First-principles data

Zn6SeS2Te3 in P31m / Stillinger-Weber (force field) / lowest q = 0 optical phonon frequency ν_opt (minus sign if imaginary) 80.90 cm⁻¹
W2MoSi6 in C222 / PET-OMAD-S (machine-learned potential) / lowest q = 0 optical phonon frequency ν_opt (minus sign if imaginary) 146.2 cm⁻¹